Calculated properties

Q: What does r²SCAN+rVV10 give for the reaction O-H* + MgCp2 → O-Mg(C5H5)* + CpH (first ligand exchange) on 2×1-reconstructed silicon (100) surface with each dimer capped by one OH and one H, every OH at the same end along the row (simulation cell of area 1.18 nm²) (remark: not checked against measurements; a ligand has slipped in that state)?
A: The adsorption energy before reaction (negative if bound) is -0.74 eV.

Q: What does rev-vdW-DF2//r²SCAN+rVV10 give for the etch step (*O)Si(OH)3 + HCOOH(g) → *OH + Si(OCHO)(OH)3(g) (HCOOH breaking the last Si-O back bond; once the site has reacted with 1 H2O) on OH-covered SiO2 (0001) surface (α-quartz model) with 9.7 silanediol-type hydroxyls per nm², counted as OH (cell area 1.44 nm²) (remark: not checked against measurements)?
A: The adsorption energy before reaction (negative if bound) is -0.73 eV, the reaction energy (from the separated reactants to the separated products) is 0.84 eV, the reaction energy (from the separated reactants to the adsorbed products, before desorption) is -0.22 eV and the desorption energy of the gaseous product is 1.05 eV.

Q: What does RPBE//r²SCAN+rVV10 give for the etch step (*Ge)2(*SiH)GeH + NF2(g) → (*Ge)2(*SiH)Ge• + NHF2(g) (NF2• taking H) on Si0.5Ge0.5(100)-(2×1), with one H on each dimer atom (1.22 nm² cell) (remark: not checked against measurements; one random arrangement of the alloy)?
A: The adsorption energy before reaction (negative if bound) is 0.14 eV, the reaction energy (from the separated reactants to the separated products) is -0.19 eV, the reaction energy (from the separated reactants to the adsorbed products, before desorption) is -0.10 eV and the desorption energy of the gaseous product is -0.10 eV.

Q: What does ωB97M-V//r²SCAN+rVV10 give for the reaction GeH4(g) + H* → GeH3* + H2(g) (exchange with a surface group; the molecule's Ge atom gives one of its own H atoms to the leaving group, and takes the surface's) at a surface Ge atom on H-covered Ge(001)-2×1 (2.56 nm² cell) (remark: not checked against measurements)?
A: The adsorption energy before reaction (negative if bound) is -0.28 eV, the reaction energy (from the separated reactants to the separated products) is -0.39 eV, the reaction energy (from the separated reactants to the adsorbed products, before desorption) is -0.48 eV and the desorption energy of the gaseous product is 0.10 eV.